Task: estimate the DFT (r2SCAN) result for CaMg₂P₂ [P3̄m1].
Answer: valence-band separation Ev1 − Ev2 0.05 eV

Q: What does DFT (r2SCAN) give for AgZn₄Ga₃ [C2/m]?
A: The average volume per atom is 16 Å³/atom.

Task: estimate the r²SCAN+rVV10 result for Zr₄PTe₄ [C2/m].
Answer: incompressibility 61 GPa

Task: estimate the DFT (r2SCAN) result for Sc₂Ni₂Ga [Cmmm].
Answer: absolute value of eQV_zz/h at the nickel nucleus 22.7 MHz, highest nuclear quadrupole resonance frequency of nickel 12.7 MHz, principal EFG component Vzz at the Ga site -9.83 ×10²¹ V/m², EFG asymmetry (Ga) 0.28, absolute value of eQV_zz/h at the gallium nucleus 40.6 MHz and highest nuclear quadrupole resonance frequency of gallium 20.6 MHz

Task: estimate the r²SCAN+rVV10 result for Tl2ThSnTe4 [P2/m].
Answer: calculated smallest same-k valence-to-conduction gap with SOC 0.93 eV

Task: estimate the DFT (r2SCAN) result for Hf2ZnIn [I4/mmm].
Answer: volume-normalized absorption cross section of a small nanosphere in water (400–700 nm) 16 μm²/μm³ and volume-normalized absorption cross section of a small nanosphere in water (700–1350 nm) 6.7 μm²/μm³

Task: estimate the r²SCAN+rVV10 shifted to the HSE06 gap result for RbPuTe₄ [P4/nbm].
Answer: long-wavelength limit of the optical refractive index n∞ 3.06, high-frequency relative permittivity 9.38, n at 589 nm 3.54, birefringence Δn at long wavelengths 0.950, double refraction for 589 nm light 1.444 and direct absorption edge (α = 1 μm⁻¹) 1.24 eV

Task: estimate the DFT (r2SCAN) result for rubidium phosphate (Rb₃PO₄) [Pnma].
Answer: density-of-states mass of conduction electrons 0.52 m₀, Nc at 300 K 9.4e+18 per cm³, energy separation between the two lowest conduction bands 0.76 eV, effective mass of a hole (m*h) 18 m₀, hole DOS effective mass 18 m₀ and effective DOS Nv (T = 300 K) 2e+21 per cm³